{"formula": "Bi₂S₄Sb₄Te₅", "sg": "Cm", "case": "2D sheet, 2L", "xc": "vdW-DF-cx", "calculated bandgap energy [eV]": 0.3}
{"formula": "ordered ZnS₀.₃₇₅Se₀.₂₅Te₀.₃₇₅", "sg": "Pm", "case": "Sb substituting for Se (site 2 of 2), 1 in every 4 substituted", "xc": "vdW-DF", "remark": "doubtful: it includes the strain energy of another functional's geometry", "substitution energy E_sub [eV]": 2.0}